First-principles data

* Co2TeSeBr2 (Pmm2): r2SCAN+rVV10 cell volume per atom 22.0 Å³/atom
* BaFe2(AsO4)2 (P1): r2SCAN+U max. atomic moment 3.46 Bohr magnetons, magnetisation μ0M 0.00 T, min(E_non-FM) − EFM -5 meV per magnetic atom
* B2 Na1 Nb1 O6 (Pna21): r2SCAN total magnetic moment per atom 0.00 μB/atom
* CaCrF4 (P4/mcc): r2SCAN density ρ 3.36 g/cc, energy above the convex hull of competing phases 129 meV per atom, cohesive energy 4.89 eV atom⁻¹
* KPd3Br7 (P2): r2SCAN+rVV10 cell volume per atom 29.3 Å³/atom
* B1 Ir1 Os8 (P-6m2): PBE density ρ 21.16 g/cc, energy above the convex hull of competing phases 22 meV per atom, cohesive energy 8.11 eV atom⁻¹, DOS at the Fermi level 0.59 per eV per atom
* LaSiI (P-3m1): r2SCAN+rVV10 cell volume per atom 30.5 Å³/atom
* Cd1 I3 Tl1 (Pnma): r2SCAN K0 16 GPa
* Li2 S2 Sr1 (P-3m1): PBE0 DFT-PBE0 energy gap Eg 4.92 eV
* Bi1 Ir1 S1 Se2 (Pnma): r2SCAN+rVV10 ΔHf -0.42 eV atom⁻¹
* Co1 Mn1 O3 (R3c): r2SCAN+U cell volume per atom 9.6 Å³/atom
* Ag1 Au1 Se1 (Imma): HSE06 total magnetic moment per atom 0.00 μB/atom